DFT results

ilmenite-type MnNaCl3 by r2SCAN+U => mean force-constant self-term for Na 34 N/m, mean force-constant self-term for Mn 85 N/m, mean force-constant self-term for Cl 59 N/m